Q: What does r2SCAN on HSE06 geometries give for the Cl–Ca complex (Cl_O–Ca_Ga) in beta-gallium oxide (charge +2, spin 1, on the Ga site with 4 O at a mean 1.84 Å and the O site with 3 Ga at a mean 1.91 Å, about C1 symmetry, nucleus: Ca with 6 O at 2.11 to 2.58 Å and 1 Cl at 2.60 Å, part of the defect, 2.18 Å from the atom with the most spin) (remark: the isotropic part lacks core polarization)?
A: The isotropic ⁴³Ca hyperfine coupling a is -3.99 MHz and the axial ⁴³Ca hyperfine coupling b (A∥ = a + 2b) is -1.62 MHz.

Q: What does r2SCAN on HSE06 geometries give for the Nb–Ca complex (Nb_Hf–Ca_Hf) in monoclinic hafnium oxide (charge 0, spin 1/2, about C1 symmetry, nucleus: Ca with 7 O at 2.21 to 2.40 Å, part of the defect, 2.27 Å from the atom with the most spin) (remark: this charge is never the stable one; the isotropic part lacks core polarization)?
A: The isotropic ⁴³Ca hyperfine coupling a is 1.19 MHz and the axial ⁴³Ca hyperfine coupling b (A∥ = a + 2b) is -0.48 MHz.

Q: What does r2SCAN on HSE06 geometries give for the Cu–Ca complex (Cuᵢ–Ca_Al) in alpha-alumina (charge +1, spin 1/2, about C1 symmetry, nucleus: Ca with 6 O at 2.06 to 2.31 Å, part of the defect, 3.86 Å from the atom with the most spin) (remark: the isotropic part lacks core polarization)?
A: The isotropic ⁴³Ca hyperfine coupling a is -0.97 MHz and the axial ⁴³Ca hyperfine coupling b (A∥ = a + 2b) is -0.45 MHz.

Q: What does HSE06 give for Ca on Zr's site next to Cl on O's site in monoclinic ZrO2 in P21/c (charge -2, spin 1/2, on the O site with 3 Zr at a mean 2.09 Å, about C1 symmetry, nucleus: Ca with 6 O at 2.21 to 2.45 Å and 1 Cl at 2.66 Å, part of the defect, 3.63 Å from the atom with the most spin) (remark: the isotropic part lacks core polarization)?
A: The isotropic ⁴³Ca hyperfine coupling a is 0.16 MHz and the axial ⁴³Ca hyperfine coupling b (A∥ = a + 2b) is 0.05 MHz.